Al on Mg's site next to a vacancy of Mg in MgO (space group Fm-3m) (charge +1, spin 1, about C2v symmetry, nucleus: O with 5 Mg at 2.02 to 2.06 Å, 3.05 Å from the atom with the most spin, mean of 2 alike) was studied in PBEsol on HSE06 geometries, where its isotropic hyperfine parameter a for ¹⁷O equals -2.41 MHz, its anisotropic part b of the ¹⁷O hyperfine interaction (A∥ = a_iso + 2b) equals -4.08 MHz, its ¹⁷O NQCC equals -0.68 MHz and its ∫(ρ↑ − ρ↓) dV over the atom's Voronoi cell equals 0.115 electrons.
Within LAK on r2SCAN geometries, an O atom (bonded to 1 In, 1 Ga and 2 Zn; 3.87 Å from the defect) at an O vacancy (charge +2; the missing O was bonded to 4 In; nearest metals In at 2.3 Å, In at 2.4 Å, In at 2.4 Å, Zn at 2.8 Å and In at 3.3 Å) in amorphous InGaZnO_x (In/Ga/Zn molar ratio 1/1/2) (remark: such values missed their lab check; a learned potential made the glass; includes a lasting rearrangement of the glass) is found to have a C_Q (e²qQ/h) of ¹⁷O of 2.83 MHz.
A C atom (bonded to 3 H and S) of intact adsorbed MeSO3H on hydroxylated monoclinic ZrO2(-111), with 4.5 bridging OH per nm² (coverage 0.75 per nm²) was studied in HSE06 ΔSCF on r2SCAN+rVV10 geometries (remark: not checked against measurements; at best metastable, as a reacted form is lower; a bond of the surface opens), where its E_B(C 1s) − E_B(C 1s, C bonded to 3 H and S in gas-phase MeSO3H) equals -1.65 eV.
the reaction [Cr(C2H8N2)(H2O)4]³⁺ + C2H8N2 ⇌ [Cr(C2H8N2)2(H2O)2]³⁺ + 2 H2O in aqueous solution (ligand, in any protonation state: ethylenediamine) was studied in ωB97M-V/SMD//B3LYP-D4 with 12 explicit outer waters (remark: this method missed its lab check; the method's mean absolute error on like measurements is 2.5 log units; a structure keeps a stray imaginary mode), where its lg K for complex formation at 25 °C equals 10.9 and its standard-state reaction Gibbs free energy (25 °C) equals -62.2 kJ/mol.
Within RPBE-D3//r2SCAN+rVV10, O3/r-GeO2(110) (clean) (coverage 0.93 per nm², intact) (remark: depends on the slab's thickness) is found to have an adsorption energy (negative if bound) of -0.43 eV.
Within r2SCAN-D4//PBE0-D3(BJ), the gas-phase reaction CH2CHNCCH2 → CH2CN + CH2CH (remark: not checked against measurements) is found to have a 298 K enthalpy of reaction of 266.7 kJ/mol.
Within r²SCAN, an O atom (neighbours In at 2.07 Å (which has 4 O), In at 2.16 Å (5 O), In at 2.20 Å (5 O), In at 2.30 Å (4 O); 2.46 Å from the defect) at an O vacancy holding two H (charge 0; as two H on metals; the missing O was bonded to 3 In; nearest metals In at 1.9 Å, In at 2.1 Å, In at 2.3 Å, In at 3.1 Å and Ga at 3.4 Å) in amorphous InGaZnO_x (In/Ga/Zn molar ratio 2/1/1) (remark: such values missed their lab check; a learned potential made the glass) is found to have a C_Q (e²qQ/h) of ¹⁷O of -1.72 MHz and a η_Q of 0.82.
Vacancy-mediated migration of hafnium in trigonal tantalum heminitride (space group P-31m) (on Ta's site, paired with a vacancy of Ta) was studied in RPBE on r2SCAN geometries (remark: not checked against measurements), where its impurity–vacancy binding energy (positive if attractive) equals 0.03 eV.
An iron interstitial in rhombohedral diantimony tritelluride (with the pure elements as reservoirs) was studied in HSE (remark: an unsure finite-size correction; a lower state may be missing; a hybrid suits this metal reservoir poorly; not checked against measurements), where its E_form (E_F at midgap) equals 0.68 eV, its favored charge state for the Fermi level at the gap center equals 2 e, its formation energy E_f of the defect with charge +2 for a Fermi level at the top of the valence band equals 0.20 eV and its formation energy E_f of the defect with charge +1 for a Fermi level at the top of the valence band equals 0.62 eV.
A Ga atom (neighbours O at 1.82, 1.84, 1.87 and 1.89 Å; nearest metal Zn at 2.81 Å; 2.32 Å from the defect) at interstitial H (charge +1; as a hydroxyl; nearest metals Ga at 2.3 Å, Zn at 2.4 Å, Zn at 2.4 Å, Ga at 2.7 Å and Zn at 2.7 Å) in amorphous InGaZnO_x (In/Ga/Zn molar ratio 1/3/2) was studied in r²SCAN (remark: such values missed their lab check; a learned potential made the glass), where its NQCC C_Q for Ga-71 equals -14.5 MHz and its η_Q equals 0.79.
Within HSE06 on r2SCAN geometries, an O atom (bonded to 3 Ga; 2.74 Å from the defect) at an O vacancy (charge +2; the missing O was bonded to 3 Ga; nearest metals Ga at 1.6 Å, Ga at 2.5 Å, Ga at 2.7 Å, Ga at 3.2 Å and Ga at 3.3 Å) in amorphous Ga2O3 (remark: such values missed their lab check; a learned potential made the glass) is found to have a C_Q (e²qQ/h) of ¹⁷O of 2.64 MHz.
Within PW6B95-D3(BJ)//ωB97X-D3(BJ), the protonolysis reaction RuH2F3(g) + H2(g) → RuH3F2(g) + HF(g) (remark: the same calculation in ωB97M-V missed its lab check on transition metals' reaction enthalpies; a species has a lower, rearranged form; a species is a high-lying doublet, not what would really form) is found to have a H(products) − H(reactants) at 298 K of -136.5 kJ/mol.
Within r²SCAN, TiSi2 (space group P6222) (C40 structure, in tension along [0001], other stresses relaxed) (remark: past the first instability in r2SCAN) is found to have an energy relative to the unstrained structure at 12.5% tensile strain of 204.8 meV per atom, an energy relative to the unstrained structure at 15% tensile strain of 275.7 meV per atom, an energy relative to the unstrained structure at 17.5% tensile strain of 350.3 meV per atom, an energy relative to the unstrained structure at 20% tensile strain of 426.1 meV per atom, an energy relative to the unstrained structure at 22.5% tensile strain of 501.2 meV per atom and an energy relative to the unstrained structure at 25% tensile strain of 573.9 meV per atom.
the saddle point for the gas-phase SiCl3I + HI → SiCl2I2 + HCl protonolysis reaction (singlet path) was studied in ωB97X-D3(BJ), where its imaginary frequency magnitude equals 405 cm^-1 and its Hirshfeld fragment charge (first reactant) equals 0.03 e.
Within DLPNO-CCSD(T)/CBS//B3LYP-D4 plus ωB97M-V/SMD solvation, hydrolytic Si–H scission in Si(OH)3-H by H3O⁺ under acidic aqueous conditions (3 further explicit waters, etchant at 1 mol/L, associative path) (remark: this method missed its lab check; probably too high, as the hydronium must stay beside the bond) is found to have a G_rel of the reactant complex (RC) at 25 °C, with the infinitely separated reactants set to zero of 30.9 kJ/mol, a Gibbs free energy of the first intermediate (adduct) relative to the separated reactants at 25 °C of 65.3 kJ/mol, a Gibbs free energy change from the separated reactants to the second intermediate, an adduct, at 25 °C of 69.9 kJ/mol and a Gibbs energy of the third transition state relative to the separated reactants (Si-H breaks and 2 H transfers, 25 °C) of 127.7 kJ/mol.
Sn–O bond cleavage in Sn(CH3)(OH)2-OSn(OH)2CH3 (tin-oxo photoresist cluster model) by H2SO4 in aqueous solution (3 further explicit waters, etchant at 1 mol/L, its parts already together, a path on which the metal first binds the new group) was studied in r2SCAN-D4/SMD//B3LYP-D4 (remark: this method missed its lab check; includes the metal's uptake of water; the metal may hold too few waters; forms with a further bridge, which can be much lower, were left out), where its G_rel of the reactant complex (RC) at 25 °C, with the infinitely separated reactants set to zero equals -72.4 kJ/mol and its relative Gibbs energy of TS1 (Sn-O formation, 25 °C, separated reactants taken as zero) equals -56.3 kJ/mol.
hydrolysis of the Si–O bond in the SiO2 cluster model Si(OH)F2-OSiH3 by H2O in aqueous solution (6 further explicit waters, in pure water, associative path) was studied in PBE0-D3(BJ)/SMD//B3LYP-D4 (remark: this method missed its lab check; the change with temperature is unreliable), where its base-10 logarithm of the per-bond Eyring rate (s⁻¹) in neat water at 80 °C equals 6.7 and its base-10 logarithm of the per-bond Eyring rate (s⁻¹) in neat water at 160 °C equals 6.1.
Within LAK on r2SCAN geometries, an O atom (bonded to 1 Ga and 3 Zn; 2.75 Å from the defect) at an O vacancy (charge +2; the missing O was bonded to 4 Zn; nearest metals Zn at 2.4 Å, Zn at 2.5 Å, Zn at 2.7 Å, Zn at 2.8 Å and Zn at 3.2 Å) in amorphous ternary oxide containing gallium and zinc in a mole ratio of 1 to 2 (remark: such values missed their lab check; a learned potential made the glass) is found to have a C_Q (e²qQ/h) of ¹⁷O of 2.43 MHz.
Within ωB97M-V/C-PCM//B3LYP-D4, the aqueous cleavage of the Ge-H bond of GeH2(SiH3)-H (a cluster model of SiGe) by acid hydrolysis with H3O⁺ (3 further explicit waters, etchant at 1 mol/L, direct path with no adduct) (remark: this method missed its lab check) is found to have a G_rel of the reactant complex (RC) at 25 °C, with the infinitely separated reactants set to zero of 48.3 kJ/mol, a free energy barrier measured from the isolated reactants at 25 °C for forming Ge–O and breaking Ge–H with 2 H transfers of 148.7 kJ/mol and a relative free energy of the product complex (PC) at 25 °C, with the sum of the isolated reactants set to zero of 32.3 kJ/mol.
Within r2SCAN + T-matrix and Boltzmann transport, Y on B's site in cubic BAs (space group F-43m) (charge +2, Y relaxed off the site, no free-carrier scattering, 1e20 defects/cm³, 300 K, relaxation-time approximation) (remark: this method missed its lab check on dopants that give free carriers; rough, as its electronic state depends on the k-points; sensitive to a small gap between the defect's levels) is found to have a vibrational frequency below which modes carry 50% of the phonon heat flux of 1.6 THz and a MFP below which phonons contribute 50% of the lattice thermal conductivity of 350 nm.
An O atom (bonded to 1 In, 1 Ga and 1 Zn; 2.70 Å from the defect) at an O vacancy holding one H (charge -1; as H on metal; the missing O was bonded to 2 In and 1 Ga; nearest metals In at 1.6 Å, Ga at 2.4 Å, In at 2.4 Å, Ga at 2.8 Å and Zn at 3.1 Å) in amorphous InGaZnO_x (In/Ga/Zn molar ratio 2/3/1) was studied in LAK on r2SCAN geometries (remark: such values missed their lab check; a learned potential made the glass; metals trap two of the electrons, and in HSE06 such forms are almost never as stable as charge +1), where its C_Q (e²qQ/h) of ¹⁷O equals 4.90 MHz.
Within HSE, a hydrogen interstitial complexed with a niobium-on-hafnium substitution in baddeleyite-type hafnium(IV) oxide (charge -1, spin 1/2, about C1 symmetry, nucleus: O with 2 Hf at 2.01 to 2.09 Å, 1 Nb at 2.10 Å and 1 H at 2.13 Å, 2.1 Å from the atom with the most spin) is found to have an isotropic hyperfine parameter a for ¹⁷O of 2.78 MHz, an anisotropic part b of the ¹⁷O hyperfine interaction (A∥ = a_iso + 2b) of -4.15 MHz, a ¹⁷O NQCC of -2.00 MHz, a quadrupolar asymmetry parameter η_Q of 0.74, a ∫(ρ↑ − ρ↓) dV over the atom's Voronoi cell of 0.035 electrons and a net p-electron spin within the atom's projector augmented-wave sphere of 0.008 electrons.
Within HISS, interstitial hydrogen in amorphous indium tin zinc oxide (In:Sn:Zn = 1:1:1) (150-atom sample no. 6, Fermi level at the conduction band minimum, against ½H2) (remark: a learned potential made the glass; the activation energy is too high, to judge by measurements on In-Ga-Zn oxides) is found to have a sum of the lowest formation energy and the long-range migration barrier, charge +1 of 0.38 eV.
Within r²SCAN, an H atom (neighbours Ga at 1.64 Å (which has 4 O), Zn at 1.78 Å (4 O); nearest O at 2.44 and 2.47 Å) at an O vacancy holding one H (charge 0; as H on metal; the missing O was bonded to 1 Ga and 3 Zn; nearest metals Zn at 1.5 Å, Ga at 2.0 Å, Zn at 2.5 Å, Ga at 3.1 Å and Zn at 3.1 Å) in amorphous In-Ga-Zn oxide (In:Ga:Zn = 1:3:6) (remark: a learned potential made the glass; this form is never the stable one in HSE06) is found to have a N_s↑ − N_s↓ in the atom's PAW sphere of 0.004 electrons.